Simulation summary

## WRhPtNi [I-4m2]
PET-OMat-S (machine-learned potential) results
bulk modulus B: 264 GPa

## Ga3BP4 [Pmm2]
PBEsol results
bulk modulus B: 98 GPa

## Sc2VZnN [P4/mmm]
PET-OMat-S (machine-learned potential) results
bulk modulus B: 121 GPa

## SrPt3Ga2 [P6/mmm]
PBEsol+SOC results
density of states within about 0.2 eV of the Fermi energy: 0.255 states/eV per atom

## HfNi [P4/nmm]
r2SCAN results
lowest Γ-point phonon frequency excluding acoustic modes (imaginary reported as negative): 92.86 1/cm

## Mg2Rh [I4/mcm]
PBEsol results
calculated VBM–CBM gap: 0.00 eV

## HfPt3S8 [P-3m1]
PET-OMat-S (machine-learned potential) results
remark: doubtful: it includes the strain energy of another functional's geometry
formation energy: -0.67 eV per atom

## Rb2SeCl4IBr [I4mm], +2.4% biaxial strain in the (110) plane
PET-OMat-S (machine-learned potential) results
volume: 35.1 Å³ per atom

## Rh3In [I4/mmm]
PET-OMAD-S (machine-learned potential) results
formation energy: -0.15 eV per atom

## In3Ga2P4Sb [R3m], -0.8% biaxial strain in the (0001) plane
r²SCAN+D4 results
volume: 24.6 Å³ per atom

## BaMgSi3 [I-4m2]
PET-OMAD-S (machine-learned potential) results
remark: doubtful: it relaxed to a cell whose proportions differ from the given one's by over 8%
modulus of rigidity (Hill average): 19.64 GPa
E_VRH: 52.48 GPa
C11: 85.84 GPa
C12: 32.90 GPa
C13: 42.66 GPa
C33: 71.41 GPa

## Cd3ZnS3Te [P3m1], +3% biaxial strain in the (0001) plane, other dimensions held
r²SCAN+D4 results
E_strain: 16.60 meV atom⁻¹
average in-plane stress (tensile positive): 3.225 GPa

## Al3B4N7 [R3m]
r2SCAN results
hole conductivity effective mass (directional harmonic mean): 0.875 m₀

## GaSb [R-3m], -2% uniaxial strain along [0001]
r2SCAN results
E_strain: 3.730 meV atom⁻¹
longitudinal stress in uniaxial tension (+) or compression (−): -2.055 GPa

## TiNb3C4 [Pm-3m], on the lattice of Nb3CrC4
HSE06 results
remark: without LO-TO splitting
ω_max(Γ): 629 1/cm

## CaHgBr2 [R-3m]
WC results
formation energy: -1.49 eV per atom